When the point defect Sb_Al^0 (next to 2 P and 2 Sb) in Al4P3Sb (Amm2) (supercell of 32 atoms) is calculated with LDA (remark: doubtful), the total spin magnetic moment of the cell is 0.000 Bohr magnetons.

We ran PBEsol on the point defect Bi_Sn in SnSi5C6 (R3) (1/4 substitution) (remark: doubtful: the moment doesn't fit the electron count, so bands are partly filled on this k-mesh) and found that its total spin magnetic moment of the cell is 0.776 Bohr magnetons and its largest local spin magnetic moment μ_spin is 0.084 Bohr magnetons.